Compound  Case  Theory  Remark  Result
otherwise H-passivated (110) surface of Si  band of the Si-H stretch of SiH bonded to three Si (one mode per cell) at the reacting site after the step SiH4(g) → SiH3* + H* (at two bonded surface atoms (bare Si and bare Si)), computational cell 1.3 nm² in area  r2SCAN+rVV10  not checked against measurements; this method's intensities are noisy on Si and Ge, and weak ones by twofold or more; the product may have lower forms  IIR per cell (E ⊥ surface) 7.1 km/mol
β-Si₃N₄  Y_Si, ground-state structure at each charge state q  r2SCAN  not checked against measurements  defect relaxation volume in charge state +1 at EF = E_VBM 8.1 Å^3; relaxation volume in charge state +1 with the Fermi level at the conduction band minimum 10.4 Å^3
AlN  C_N, charge +1, spin 1, about C1 symmetry, nucleus: C with 4 Al at 1.97 to 2.15 Å, part of the defect and with the most spin  HSE06  -  ¹³C Fermi contact term a 15.6 MHz; dipolar ¹³C hyperfine coupling constant T (A∥ = a_iso + 2T) -29.3 MHz; site spin magnetisation (Voronoi-cell integration) 1.242 electrons; s-projected spin magnetization within the atom's PAW sphere 0.027 electrons; spin-up minus spin-down p occupation in the atom's PAW sphere 0.644 electrons
non-crystalline InGaZnO₄  O atom (bonded to 3 In and 1 Zn; 3.19 Å from the defect) at an O vacancy holding one H (charge +1; as H on metal; the missing O was bonded to 2 Ga and 1 Zn; nearest metals Ga at 1.8 Å, Zn at 1.8 Å, Ga at 2.9 Å, Zn at 3.8 Å and Ga at 3.9 Å)  r2SCAN  such values missed their lab check; a learned potential made the glass  ¹⁷O C_Q 1.60 MHz; asymmetry ηQ of the quadrupole coupling tensor 0.52
bare Cu(111) slab  reaction [C2H5O]* + HfCp(NMe2)3 → NMe2* + [C2H5O]Hf(C5H5)(NMe2)2 (HfCp(NMe2)3 = (cyclopentadienyl)tris(dimethylamido)hafnium) at a full inhibitor layer of ethanol (bound by EtOH → C2H5O* + ½ H2; 4.7 per nm²), less one molecule per cell,, 1.48 nm² of surface per supercell  rev-vdW-DF2//r2SCAN+rVV10  not checked against measurements  reaction energy before product desorption, relative to the separated reactants -0.95 eV; reaction energy including product desorption, relative to the separated reactants -0.25 eV
P21/c monoclinic Hf₀.₅Zr₀.₅O₂ with cation-site Ta (3.12%) and anion-site N (1.56%)  fully relaxed Zr₁₆Hf₁₅TaO₆₃N supercell, one special quasi-random structure  r2SCAN+rVV10  -  O effective coordination number 3.4; average bond length lav of O 2.133 angstrom; N effective coordination number 3.8; average bond length lav of N 2.121 angstrom
CNH_ads → CN_ads + H_ads on aluminum-terminated Al₃Ta(110)  -  optB88-vdW//rev-vdW-DF2  not checked against measurements  reaction energy with each species adsorbed separately -0.03 eV
bare monoclinic HfO2(-111)  etch step HCl(g) → Cl (on 1 Hf) + H (on 1 O) (HCl splitting its H-Cl bond, starting over Hf and O), 1.31 nm² cell  HSE06-D3(BJ)//r2SCAN+rVV10  not checked against measurements  reaction energy relative to the separated reactants -2.22 eV
surface reaction SiHF_ads → SiH_ads + F_ads on tetragonal MoSi₂(110) terminated by both Mo and Si atoms  -  harmonic transition-state theory on rev-vdW-DF2  this method missed its lab check on barriers  log10 of the rate constant of the forward reaction in s⁻¹ at 200 °C 4.2; log10 of the rate constant of the forward reaction in s⁻¹ at 300 °C 5.7; log10 of the rate constant of the forward reaction in s⁻¹ at 400 °C 6.8; log10 of the site-normalized backward rate constant in s⁻¹ at unit coverages, 300 °C 7.8
non-crystalline In–Ga–Zn oxide with [In]:[Ga]:[Zn] = 2:1:1  O atom (bonded to 1 In, 1 Ga and 1 Zn; 3.93 Å from the defect) at interstitial H (charge +1; as a hydroxyl; nearest metals Zn at 2.4 Å, In at 2.6 Å, Zn at 2.6 Å, Ga at 2.7 Å and In at 2.8 Å)  r2SCAN  such values missed their lab check; a learned potential made the glass; includes a lasting rearrangement of the glass  ¹⁷O C_Q 5.90 MHz; asymmetry ηQ of the quadrupole coupling tensor 0.71
ionizing electron–YI₂(OH) collision in the gas phase that yields the YI₂ cation, a neutral OH fragment and 2 free electrons  -  r2SCAN-D4//ωB97X-D3(BJ)  not checked against measurements  thermochemical onset at 0 K 11.92 eV
MoO₂F₂ + SiH₂Cl₂ → MoO(SiH₂ClO)ClF₂ (addition, gas phase)  -  transition-state theory with Eckart tunneling on PW6B95-D3(BJ)//ωB97X-D3(BJ)  not checked against measurements; may be far slower at low pressure  base-10 logarithm of the limiting high-pressure rate constant k∞ in cm³ molecule⁻¹ s⁻¹ at 100 °C -22.4; base-10 logarithm of the limiting high-pressure rate constant k∞ in cm³ molecule⁻¹ s⁻¹ at 200 °C -20.9; base-10 logarithm of the limiting high-pressure rate constant k∞ in cm³ molecule⁻¹ s⁻¹ at 300 °C -19.8; base-10 logarithm of the limiting high-pressure rate constant k∞ in cm³ molecule⁻¹ s⁻¹ at 400 °C -19.1
a-Al₂O₃ (7.2 OH/nm²)  reaction OH* + BuNH2 → C4H10N* + H2O (BuNH2 = butylamine), 1.11 nm² of surface per supercell  ωB97M-V//r2SCAN+rVV10  r2SCAN+rVV10 missed its lab check on barriers; one patch of a glass that a learned potential made; the slab has a lower form  surface reaction barrier starting from the adsorbed state 1.80 eV; saddle-point energy relative to the isolated reactants 0.06 eV
unsupported (001) nanosheet comprising 6 cationic layers of t-ZrO₂ (P42/nmc)  Miller indices referred to a 3.6 × 3.6 × 5.2 Å cell, under +3% biaxial strain, clean surfaces, symmetry-constrained  r2SCAN+rVV10  not checked against measurements  energy of the equally strained parent crystal relative to the unstrained bulk monoclinic (P21/c) phase 166.0 meV per cation
β-SiC  Clᵢ, charge state +1, free-carrier scattering neglected, defect concentration 1 × 10²⁰ cm⁻³  r2SCAN + T-matrix and Boltzmann transport  this method missed its lab check on dopants that give free carriers; the defect's scattering is probably a little low; may not be converged in the phonon mesh  lattice thermal conductivity at 300 K with a boundary scattering length of 20 nm 29.7 W m-1 K-1; lattice thermal conductivity at 300 K with a boundary scattering length of 100 nm 64.4 W m-1 K-1; lattice thermal conductivity at 300 K with a boundary scattering length of 1000 nm 109 W m-1 K-1
surface dissociation step Al(CH₂CHCH₂)I* + * → Al(CH₂CHCH₂)* + I* on Al/Co-terminated CoAl(110)  -  optB88-vdW//rev-vdW-DF2  this method puts whole depositions too far uphill  reaction energy with each species adsorbed separately -0.38 eV